{"compound": "single Sn adatom on clean TaC(100)", "method": "r2SCAN+rVV10", "minimum adatom–C distance in the ground-state adsorption geometry [angstrom]": 2.21, "z_ad − z_top(clean) at the lowest-energy site [angstrom]": 2.09, "Bader charge q in the most favorable site [e]": 0.01, "adatom local spin magnetic moment, magnitude, by Hirshfeld analysis at the energetically most favourable site [μB]": 0.00}